ordered Hf0.5Zr0.5 (P-6m2), +2% biaxial strain in the (0001) plane by PBE (remark: doubtful) => strain energy 10.19 meV atom⁻¹